First-principles data

ωB97M-V//ωB97X-D3(BJ) predicts that gaseous ZrCp(NMe2)2 (name: (cyclopentadienyl)bis(dimethylamido)zirconium) (remark: not checked against measurements) has a VIE of 5.40 eV and an adiabatic ionization energy (AIE) of 5.26 eV.
CCSD(T)//ωB97X-D3(BJ) gives gaseous InMe2(CF3) (name: dimethyl(trifluoromethyl)indium) (remark: not checked against measurements) a VIE of 9.90 eV, an adiabatic ionization energy (AIE) of 8.57 eV, an electron affinity at the fixed neutral geometry of 0.16 eV, an adiabatic electron affinity of 0.97 eV and a vertical photodetachment energy of the anion of 1.82 eV.
PBE0-D3(BJ)//ωB97X-D3(BJ) gives gaseous GaMe(dmae) (name: (2-dimethylaminoethoxo)(methyl)gallium) (remark: not checked against measurements) a VIE of 6.30 eV, an adiabatic ionization energy (AIE) of 5.11 eV, an electron affinity at the fixed neutral geometry of 0.19 eV, an adiabatic electron affinity of 0.79 eV and a vertical photodetachment energy of the anion of 1.34 eV.
ωB97M-V//ωB97X-D3(BJ) gives gaseous InH2F (name: fluorodihydridoindium) (remark: not checked against measurements) a VIE of 11.43 eV, an adiabatic IP (cation undergoes rearrangement) of 8.24 eV, an electron affinity at the fixed neutral geometry of 0.23 eV, an adiabatic electron affinity of 0.85 eV and a vertical photodetachment energy of the anion of 1.73 eV.
r2SCAN-D4//ωB97X-D3(BJ) predicts that gaseous ReO2Cl3 (name: trichlorodioxorhenium) (remark: not checked against measurements) has a VIE of 10.58 eV, an adiabatic ionization energy (AIE) of 10.23 eV, an electron affinity at the fixed neutral geometry of 3.20 eV, an adiabatic electron affinity of 3.64 eV and a vertical photodetachment energy of the anion of 3.90 eV.
r2SCAN-D4//ωB97X-D3(BJ) predicts that gaseous GaH2(NHMe) (name: dihydrido(methylamido)gallium) (remark: this method's mean absolute error is over its lab check's limit) has a VIE of 8.74 eV.
ωB97M-V//ωB97X-D3(BJ) predicts that gaseous AlH2(PH3) (name: dihydrido(phosphine)aluminium) (remark: not checked against measurements) has a VIE of 6.53 eV, an adiabatic ionization energy (AIE) of 5.79 eV, an electron affinity at the fixed neutral geometry of 0.46 eV, an adiabatic electron affinity of 0.89 eV and a vertical photodetachment energy of the anion of 1.19 eV.
CCSD(T)//ωB97X-D3(BJ) predicts that gaseous VMe2 (name: dimethylvanadium) (remark: not checked against measurements; spin-contaminated) has a VIE of 7.54 eV.